DFT results

Crystal; Symmetry; System; Theory; Remark; Result; lab value
wet chemical oxidation of the Ge-Si bond in SiGe (cluster model Ge(SiH3)F2-SiH3) by aqueous H2O2; -; reactants plus 3 explicit H2O, etchant conc. 1 M, multistep oxidative route; ωB97M-V/SMD//B3LYP-D4; "this method missed its lab check; ωB97M-V's barriers for Ge and SiGe are far above those from measured etch rates"; "Gibbs energy barrier at 25 °C (largest rise from the reactants or any minimum reached first) 74.1 kJ/mol; log10 of the Eyring rate per bond in s⁻¹ (25 °C, 1 mol/L of etchant) -0.2; log10 of the second-order Eyring rate constant per bond in L mol⁻¹ s⁻¹ (25 °C, dilute limit) -0.2"; -
amorphous Ga-Zn-O with Ga:Zn = 1:1; -; "Ga atom (with a share of the trapped electrons; neighbours O at 1.89, 2.01 and 2.05 Å; nearest metal Zn at 2.41 Å; 2.92 Å from the defect) at interstitial H (charge -1; as a hydroxyl; nearest metals Ga at 2.4 Å, Zn at 2.4 Å, Ga at 2.7 Å, Ga at 2.8 Å and Ga at 2.8 Å)"; r²SCAN; "such values missed their lab check; a learned potential made the glass; metals trap two of the electrons, and in HSE06 such forms are almost never as stable as charge +1; includes a lasting rearrangement of the glass"; "quadrupole coupling C_Q of ⁷¹Ga -38.5 MHz; field-gradient asymmetry η 0.38"; -
a-In-Ga-Zn-O (In:Ga:Zn = 2:1:3) containing an O_i defect; -; at a site where it rests at charge 0 as a peroxide ion, with O bonded to Zn at 1.95 Å, Zn at 2.13 Å, In at 2.24 Å, and O bonded to Zn at 2.02 Å, Ga at 2.16 Å, Zn at 2.47 Å, Fermi level at the conduction band minimum, against ½O2; r²SCAN; "a learned potential made the glass; not checked against measurements, and a related check on crystals missed; one site in one model; includes a lasting rearrangement of the glass"; formation energy (charge -2) -0.23 eV; -
Ta(NMe2)5 adsorbed on bare monoclinic HfO2(-111); -; molecular adsorption, coverage 0.76 nm⁻²; r²SCAN+rVV10; partly dissociated, with a bond stretched by over 18%; "shortest bond from adsorbate N to surface Hf 2.31 Å; shortest bond from adsorbate Ta to surface O 1.99 Å; largest change in Ta-N bond length on adsorption 0.437 Å; largest change in C-N bond length on adsorption 0.042 Å; largest change in C-H bond length on adsorption -0.010 Å"; -
the gas-phase dissociative electron attachment e⁻ + TaI4 → TaI3 + I⁻; -; -; B2GP-PLYP-D3(BJ)//ωB97X-D3(BJ); "not checked against measurements; a ground state's spin is unsure"; thermochemical threshold energy at 0 K 0.50 eV; -
2H-tungsten(IV) sulfide; -; substitutional germanium impurity at the tungsten site (Ge_W); r²SCAN+rVV10; this charge state isn't settled; "distance from the Ge atom to its nearest neighbour, S (charge 0) 2.41 Å; displacement of the Ge atom from the lattice site (charge 0) 0.03 Å"; -
GaN in the wurtzite structure; -; (0001) epitaxial film, in-plane biaxial strain +3%; GGA-PBEsol; not checked against measurements; "lattice constant a 3.278 Å; lattice constant c 5.111 Å"; -
cubic GaAs (gallium monoarsenide); F-43m; under uniaxial tension along [210], all other stress components relaxed; r²SCAN; -; "transverse strain (along [001], at 15% tensile strain) -6.0 %; transverse strain (along [001], at 17.5% tensile strain) -7.1 %; transverse strain (along [001], at 20% tensile strain) -8.5 %; transverse strain (along [001], at 22.5% tensile strain) -9.9 %; transverse strain (along [001], at 25% tensile strain) -12.0 %; transverse strain (along [001], at 27.5% tensile strain) -13.8 %"; -
platinum (111) surface with adsorbed C2H5; -; lateral cell area: 1.29 nm²; rev-vdW-DF2; a forced packing, past saturation; "work function (10.1 per nm²) 4.07 eV; mean Bader charge per adsorbate (10.1 per nm²) -0.05 e"; -
monoclinic zirconium(IV) oxide; P21/c; substitutional arsenic impurity at the zirconium site (As_Zr), charge -2, spin 1/2, about C1 symmetry, nucleus: As with 2 O at 1.84 to 1.85 Å, part of the defect and with the most spin; r²SCAN on HSE06 geometries; "this charge is never the stable one; the isotropic part lacks core polarization; in a test radical the isotropic part was over 25% off the all-electron value"; "isotropic ⁷⁵As hyperfine coupling a -93.2 MHz; axial ⁷⁵As hyperfine coupling b (A∥ = a + 2b) 276 MHz"; -
W(110) (clean surface); -; "Mo(CO)6 adsorbed on a full inhibitor layer of 1,3-dimethylimidazol-2-ylidene (bound by IMe → C5H7N2* + ½ H2; 3.4 per nm²), less one molecule per cell,, 1.48 nm² periodic slab, gas held at 10 Pa"; transition-state theory on r²SCAN+rVV10; "not checked against measurements; the adsorbed molecule has taken so much charge that it has all but reacted; with estimated vibrations"; log10 of the equilibrium fractional coverage by the intact molecule, ignoring reactions (250 °C) 0.0; -
Mo(CO)6 on the bare molybdenum (110) surface; -; molecular adsorption, coverage 0.89 nm⁻²; vdW-DF2; "the same calculation in r2SCAN+rVV10 missed its lab check; partly dissociated, with a bond stretched by over 18%"; adsorption energy (negative if bound) -2.21 eV; -
hydroxylated α-Al2O3(0001) surface with 15.3 bridging OH groups per nm²; -; "C atom (in C3H9HfO3; bonded to 3 H and O; one of 3 alike) of the adsorbed product of the step O-H* + Hf(OMe)4 → O-Hf(OMe)3* + MeOH, adsorbate coverage of 0.73 per nm²"; r²SCAN+rVV10; the product may have lower forms; "bond length C-H 1.10 Å; bond length C-O 1.40 Å; height above the adsorbate-free surface's top heavy atom 3.5 Å"; -
2H-MoSe2; P63/mmc; B on Se's site; r²SCAN+rVV10; -; "unpaired electrons (charge 0) 1; unpaired electrons (charge -1) 0.0; local moment on the B atom (charge 0, in its PAW sphere) 0.04 μB"; -
low-density amorphous InGaZnO4 (5.24 g/cm³); -; O atom (neighbours Zn at 1.96 Å (which has 4 O), Zn at 2.08 Å (4 O), Zn at 2.11 Å (4 O), In at 2.14 Å (5 O)), undefected host, quenched structure no. 4, broadening width 1 eV, energies corrected to reproduce the experimental peak in ZnO; r²SCAN with half a core hole; "not checked against measurements; a learned potential made the glass"; "peak cross-section of the O K-edge absorption (1st of 2 peaks) 1.09 Mb; peak cross-section of the O K-edge absorption (2nd of 2 peaks) 0.44 Mb"; -
2×1-reconstructed Ge(001), otherwise H-terminated; -; "reaction SiH2(g) → SiH2* (addition to dangling bonds; the Si atom bridges the two sites) at the two atoms of one dimer (bare Ge and bare Ge), lateral cell area of 2.56 nm²"; r²SCAN+rVV10; "not checked against measurements; a structure isn't fully relaxed"; reaction energy (from the separated reactants to the product) -3.32 eV; -
4H-carborundum; -; substitutional cobalt impurity at the silicon site (Co_Si), Si(h) site, total magnetization 1 μ_B (q = 0) and 2 μ_B (q = -1), metastable structure at q = -1; HSE; "from an extrapolated curve; such barriers missed their lab check, and real ones can be far lower"; "classical capture barrier from the configuration-coordinate curves (electron capture at charge 0) 1.47 eV; classical capture barrier from the configuration-coordinate curves (hole capture at charge -1) 0.81 eV"; -
cubic CoSi (cobalt monosilicide); P213; (310) slab, outer planes as cut: Si/Co/Si/Co at depths of 0.0/0.1/0.4/0.6 Å; rev-vdW-DF2; not checked against measurements; work function 4.80 eV; CoSi (P213): work function 4.87 eV (polycrystal)
rock-salt magnesium monoxide; -; substitutional antimony impurity at the magnesium site (Sb_Mg), net charge +3 per defect, number density 1 x 10^20/cm^3, scattering by free charge carriers excluded; r²SCAN + T-matrix and Boltzmann transport; "this method missed its lab check on dopants that give free carriers; the defect's scattering is probably a little low"; "mean phonon-defect scattering rate (2 THz) 2.2 ns⁻¹; mean phonon-defect scattering rate (3 THz) 16 ns⁻¹; mean phonon-defect scattering rate (4 THz) 120 ns⁻¹; mean phonon-defect scattering rate (6 THz) 190 ns⁻¹; mean phonon-defect scattering rate (8 THz) 150 ns⁻¹; mean phonon-defect scattering rate (12 THz) 230 ns⁻¹"; -
methylated amorphous SiO2 (a model of SiOCH), with 2.8 Si-CH3 and 1.4 OH per nm²; -; "reaction SiMe3(NHSiMe3) → hmds* + H* (by N-H scission, opening one of the surface's Si-O bonds; SiMe3(NHSiMe3) = hexamethyldisilazane), 1.45 nm² cell"; optB88-vdW//r²SCAN+rVV10; "r2SCAN+rVV10 missed its lab check on barriers; a higher saddle may lie on the way; one patch of a glass that a learned potential made; the saddle may be that of another motion; the slab may have a lower form"; "activation barrier (from the adsorbed state) 2.06 eV; transition-state energy (relative to the separated reactants) 0.81 eV"; -
β-Si3N4(0001) with 6.0 NH2/nm² and 6.0 NH/nm²; -; "band of the rock of CH3 bonded to N (the highest in wavenumber of 3 such; 3 modes per cell) at the reacting site after the step N-H* + Hf(NMe2)4 → N-Hf(NMe2)3* + HNMe2, A_cell = 1.5 nm²"; GGA-PBEsol; "not checked against measurements; the product may have lower forms; rough, from few k-points"; infrared intensity (per cell, summed over both in-plane directions) 160 km/mol; -
unpassivated clean AlN(11-20) surface; -; reaction In (adatom) + Al (top layer) → In (top layer) + Al (adatom) (incorporation of an adatom), lateral cell area of 1.07 nm²; r²SCAN+rVV10; not checked against measurements; incorporation energy (negative if favourable) 2.72 eV; -
polar Pca2₁ phase of ZrO2 with 3.12 cat.% Y and F on 1.56% of anion sites; -; 0 GPa, one Zr31YO63F quasirandom supercell, spatially uniform +P to −P switching, cross-plane oxygen motion through Pbcm; HSE06 on r²SCAN+rVV10 geometries; -; calculated band gap (at the transition state) 5.52 eV; -
the reaction HCl* → Cl* + H* on Si-terminated tetragonal MoSi2(112) precovered with 4.8 Cl per nm²; -; 1.24 nm² cell; RPBE//rev-vdW-DF2; "the surface itself rearranges; the layer rearranges into a higher form than its reference, and a lower one may exist; the reactant is unbound in this method, so this means little"; activation barrier from the adsorbed reactant 0.78 eV; -
aqueous conversion of [Cu(C2H3N3)2(H2O)3]²⁺ (square pyramidal, doublet, ligand bound by 2 ring N, protonated at ring N ×2) to [Cu(C2H3N3)2(H2O)4]²⁺ (octahedral, doublet, ligand bound by 2 ring N, protonated at ring N ×2); -; "balanced by liquid water; ligand, in any protonation state: 1,2,4-triazole"; LC-ωPBE-D3(BJ)/SMD//B3LYP-D4 with no outer waters; not checked against measurements; standard Gibbs energy change at 25 °C 14.5 kJ/mol; -
B at the coincidence interface of Ir(111) with N-terminated TiN(111); -; one solute atom per 1.02 nm², matched at 16:13 surface cells, rotated by 13.9°, TiN strained by 0.8% and 0.8%; r²SCAN; "this method missed its lab check; an idealized interface, with no sites tried inside the TiN"; "Rice-Wang change in the work of separation per solute atom (negative if embrittling) (solute on the TiN fracture surface) -0.77 eV; change in the work of separation per area (solute on the TiN fracture surface) -0.12 J/m²"; -
CH3CH(CH2)CH3 transfer from adsorbed Al(CH3CH(CH2)CH3)3 to the Al/Ni-terminated NiAl(110) surface to leave adsorbed Al(CH3CH(CH2)CH3)2; -; -; rev-vdW-DF2; this method missed its lab check; "activation barrier from the adsorbed reactant 0.08 eV; energy of the transition state relative to the gas-phase reactant -1.17 eV"; -
Rh interstitial in a-Hf41Si11N48; -; largest interstitial voids as initial sites, relaxed, arithmetic mean over sites; r²SCAN; "this method missed its lab check; a learned potential made the glass; single hops understate the barrier to diffusion"; "barrier of the easiest single hop 1.43 eV; solution energy at the easiest hop's saddle (against bulk Rh) 0.71 eV"; -
gaseous PCl2(NHtBu); -; name: (tert-butylamino)dichlorophosphine; binary-encounter-Bethe (BEB) theory on Hartree-Fock orbitals with an ωB97M-V threshold; not checked against measurements; "electron-impact ionization rate coefficient (Maxwellian electrons, kT = 2 eV) 3.9e-16 m³/s; electron-impact ionization rate coefficient (Maxwellian electrons, kT = 3 eV) 3.5e-15 m³/s; electron-impact ionization rate coefficient (Maxwellian electrons, kT = 5 eV) 2.5e-14 m³/s; electron-impact ionization rate coefficient (Maxwellian electrons, kT = 10 eV) 1.4e-13 m³/s"; -
reaction Nb(N(CH3)2)5* + H* → Nb(N(CH3)2)4* + HN(CH3)2* on Si-terminated NbSi2(10-12); -; -; harmonic transition-state theory on optB88-vdW//rev-vdW-DF2; "the same calculation in rev-vdW-DF2 missed its lab check on barriers; the saddle is only one stage's, and another may be higher; DFT didn't follow the whole path"; "log10 of the forward rate constant in s⁻¹ (200 °C, per site at unit coverages) 6.9; log10 of the forward rate constant in s⁻¹ (300 °C, per site at unit coverages) 7.8; log10 of the forward rate constant in s⁻¹ (400 °C, per site at unit coverages) 8.5; log10 of the backward rate constant in s⁻¹ (300 °C, per site at unit coverages) -1.4"; -
gaseous GeCl3(NSi2H6); -; name: trichloro(disilylamino)germane; ωB97X-D3(BJ); -; "Ge-Cl distance (center to ligand) 2.120 Å; Ge-N distance 1.793 Å; smallest Cl-Ge-Cl angle 107 degrees; largest Cl-Ge-Cl angle 109 degrees; smallest Cl-Ge-N angle 108 degrees; largest Cl-Ge-N angle 112 degrees"; -
t-phase Hf0.5Zr0.5O2 (P42/nmc) with 6.25% La (cation-site basis) and 1.56% compensating O vacancies (O-site basis); -; Hf15Zr15La2O63 SQS supercell, one configuration, matched to the polar phase's (111) plane at -1% biaxial strain, own lowest-energy orientation; r²SCAN; "not checked against measurements; the tetragonal cell is distorted, and is tetragonal only on average"; mean optical permittivity 4.81; -